Simulation summary

a free-standing (110) film of 8 cation layers cut from monoclinic (P21/c) ZrO2, with 1 H2O taken up on each face per 39 Å² cell | r2SCAN on r2SCAN+rVV10 geometries (remark: not checked against measurements; sensitive to the arrangement of H) | abs(E_vac(top face) − E_vac(bottom face)): 0.00 eV
anatase TiO2 supercell of 16 formula units with 1 Ti replaced by Sr and 1 O vacancy, lowest-energy configuration found, zero stress, space group Pm | r2SCAN+rVV10 (remark: not checked against measurements) | min(a, b, c): 3.757 angstrom | middle value of the three lattice constants: 3.784 angstrom | longest cell parameter: 10.022 angstrom | volume per formula unit: 35.63 Å^3 | maximum displacement from an ideal lattice site: 0.78 angstrom
amorphous HfO2 with 6.7 OH per nm², reaction O-[C6H11]* + HfCp(NMe2)3 → O-Hf(C5H5)(NMe2)2* + [C6H11]NMe2 (HfCp(NMe2)3 = (cyclopentadienyl)tris(dimethylamido)hafnium) at a full inhibitor layer of 3-hexyne (bound by hexyne + H* → C6H11*; 2.5 per nm²), 1.19 nm² cell | optB88-vdW//r2SCAN+rVV10 (remark: not checked against measurements; one patch of a glass that a learned potential made) | reaction energy before product desorption, relative to the separated reactants: -0.90 eV
α-Al2O3 (0001) surface without adsorbates, etch step Br2(g) → Br (on 1 Al) + Br (on 1 O) (Br2 breaking its Br-Br bond), computational cell spanning 1.37 nm² in the surface plane | RPBE//r2SCAN+rVV10 (remark: not checked against measurements) | E_ads = E(surface + reactant) − E(surface) − E(reactant): -0.28 eV | product energy relative to the separated reactants: 0.25 eV